When an N atom (bonded to 3 H, and to Ta of the surface) of intact adsorbed NH3 on clean cubic TaN(100) in a distorted geometry (coverage 0.65 per nm²) is calculated with r2SCAN on r2SCAN+rVV10 geometries (remark: the thin slab distorts; the surface is metastable, as it has a lower form), the ground-state Bader charge of N is -1.26 e, the Bader charge of N with the core hole (hole charge included) is -1.50 e and the increase in the adsorbate's Bader electron population with the core hole (an overestimate of the charge transfer) is 0.74.